{"formula": "Lu2SnN", "sg": "P63/mmc", "xc": "DFT-r2SCAN", "resistivity at 300 K [μΩ cm]": 21.4}
{"formula": "monoclinic Ge5P12Se5", "sg": "Pm", "xc": "r2SCAN+rVV10, at 0 K, by one route", "spontaneous polarisation [μC/cm²]": 40.2}
{"formula": "BaO3", "sg": "Aea2", "xc": "DFT-r2SCAN", "formation energy [eV/atom]": -1.47}
{"formula": "monoclinic ferric niobate", "sg": "C2/m", "xc": "r2SCAN+U", "lowest optical vibration at Γ [cm⁻¹]": 98}
{"formula": "monoclinic Ga2PtO5", "sg": "C2/m", "case": "temperature: 300", "xc": "Boltzmann equation in r2SCAN", "mean lattice thermal conductivity in r2SCAN at 300 K [W/(m K)]": 17.9, "lattice thermal conductivity in its worst direction at 300 K by the Boltzmann equation in r2SCAN [W/(m K)]": 6.61, "ratio of the best direction's lattice thermal conductivity to the worst's at 300 K by the Boltzmann equation in r2SCAN": 4.86, "mean width of the phonons, as a share of their frequency, at 300 K by the Boltzmann equation in r2SCAN [%]": 1.07, "share of the lattice thermal conductivity that is tunnelling between modes at 300 K by the Boltzmann equation in r2SCAN [%]": 1.53}
{"formula": "CdZnGe2P4", "sg": "I-4", "case": "temperature: 300", "xc": "Boltzmann equation in r2SCAN+rVV10", "mean lattice thermal conductivity in r2SCAN with dispersion forces at 300 K [W/(m K)]": 20.2, "lattice thermal conductivity in its worst direction at 300 K by the Boltzmann equation in r2SCAN [W/(m K)]": 19.59, "ratio of the best direction's lattice thermal conductivity to the worst's at 300 K by the Boltzmann equation in r2SCAN": 1.05, "mean width of the phonons, as a share of their frequency, at 300 K by the Boltzmann equation in r2SCAN [%]": 0.63, "share of the lattice thermal conductivity that is tunnelling between modes at 300 K by the Boltzmann equation in r2SCAN [%]": 0.39}
{"formula": "YZr2N3", "sg": "P4/nmm", "xc": "DFT-r2SCAN", "magnetic moment [μB/atom]": 0.00}
{"formula": "triclinic WFe3O6", "sg": "P1", "case": "u: 10.0, double counting: following, bands: pbesol, kelvin: 600, wavelength: 633", "xc": "PBEsol+DMFT at 600 K with U = 10 eV and no U on the anions, paramagnetic, at long wavelengths", "long-wave refractive index by DMFT": 2.28}
{"formula": "orthorhombic GaZnAsS", "sg": "Pmm2", "xc": "DFT-r2SCAN", "calculated band gap [eV]": 0.71}
{"formula": "orthorhombic Au6Sc2Y", "sg": "Immm", "xc": "DFT-r2SCAN", "shear modulus [GPa]": 48, "Young's modulus [GPa]": 128}
{"formula": "monoclinic InNa3Cs2O4", "sg": "P2_1/c", "xc": "DFT-HSE06", "calculated least direct gap [eV]": 3.67}
{"formula": "cubic zirconium oxide sulfide", "sg": "P2_13", "case": "wavelength: 155", "xc": "DFT-HSE06", "refractive index at 155 nm on HSE06's bands": 1.93, "birefringence at 155 nm on HSE06's bands": 0.000}